DFT results

Crystal; Symmetry; Case; Method; Remark; Result; experimental value
Ba2ZrFeO6; Fm-3m; -; DFT-PBE; doubtful; "a 8.095 Å; mean distance to the closest neighbouring atom 2.140 Å"; -
PdNiSi2; Pmn21; +1% biaxial strain in the (010) plane; DFT (LDA); -; "a 3.425 Å; b lattice parameter 5.283 Å; cell length c 5.831 Å; ρ 6.966 g/cm3; mean distance to the closest neighbouring atom 2.328 Å; shortest Pd–neighbor distance in the first coordination shell 2.319 Å"; -
chalcopyrite AgGaSe2; I-42d; (001)-plane biaxial strain: +4.5%; DFT-PBEsol; -; "a 6.191 Å; cell length c 10.38 Å; ρ 5.604 g/cm3; mean distance to the closest neighbouring atom 2.498 Å; shortest Ag–neighbor distance in the first coordination shell 2.647 Å; longest Ag–neighbour distance in the first coordination sphere 2.647 Å"; "unstrained AgGaSe2 (I-42d): density 5.71 g/cm³ (single crystal); unstrained AgGaSe2 (chalcopyrite, I-42d): a = 5.98, c = 10.88 Å (298 K)"
orthorhombic Mo2S8VW; Pmm2; -; PBE+D3(BJ); -; "a 3.149 Å; b lattice parameter 11.87 Å; cell length c 5.461 Å; ρ 5.557 g/cm3; mean distance to the closest neighbouring atom 2.375 Å; shortest V–neighbor distance in the first coordination shell 2.338 Å"; -
NaLiS2; P63/mmc; +1.6% uniaxial strain along [1-100]; DFT-PBEsol; -; "a 4.174 Å; cell length c 10.29 Å; ρ 2.033 g/cm3; mean distance to the closest neighbouring atom 2.426 Å; shortest Li–neighbor distance in the first coordination shell 2.611 Å; longest Li–neighbour distance in the first coordination sphere 2.647 Å"; -
tetragonal KNbO2S; P4mm; (001)-plane biaxial strain: +4.5%; DFT-PBE; -; "a 4.022 Å; cell length c 5.990 Å; ρ 3.360 g/cm3; mean distance to the closest neighbouring atom 2.242 Å; shortest K–neighbor distance in the first coordination shell 2.831 Å; longest K–neighbour distance in the first coordination sphere 3.159 Å"; -
NaLaMn2O6; P4/mmm; -1.6% uniaxial strain along [110]; DFT-PBEsol; not the ground state; "a 3.724 Å; cell length c 7.629 Å; ρ 5.774 g/cm3; mean distance to the closest neighbouring atom 2.012 Å; shortest La–neighbor distance in the first coordination shell 2.581 Å; longest La–neighbour distance in the first coordination sphere 2.660 Å"; -
Ti4Si3Ge; Fmmm; -; DFT (r2SCAN); -; "a 7.289 Å; b lattice parameter 7.584 Å; cell length c 8.593 Å; ρ 4.871 g/cm3; mean distance to the closest neighbouring atom 2.630 Å; shortest Ge–neighbor distance in the first coordination shell 2.630 Å"; -
tetradymite-type Sb2SeTe2; R-3m; -; PBE+D3(BJ); -; "a 4.188 Å; cell length c 29.31 Å; ρ 6.465 g/cm3; mean distance to the closest neighbouring atom 2.987 Å; shortest Sb–neighbor distance in the first coordination shell 2.985 Å; longest Sb–neighbour distance in the first coordination sphere 2.994 Å"; a = 4.188, c = 29.937 Å (tetradymite type)
vacancy-ordered double perovskite Cl6K2Ti; Fm-3m; -; DFT-PBEsol; -; "a 9.716 Å; ρ 2.454 g/cm3; mean distance to the closest neighbouring atom 2.578 Å"; a = 9.78 Å (cubic), density 2.4 g/cm³ (298 K)
cubic ErEu2O6Ta; Fm-3m; -; PBE+U; -; a 8.369 Å; -
VPtNi; Imm2; +1% uniaxial strain along [100]; DFT-PBEsol; -; "a 2.679 Å; b lattice parameter 3.591 Å; cell length c 7.921 Å; ρ 13.28 g/cm3; mean distance to the closest neighbouring atom 2.572 Å; shortest V–neighbor distance in the first coordination shell 2.560 Å"; -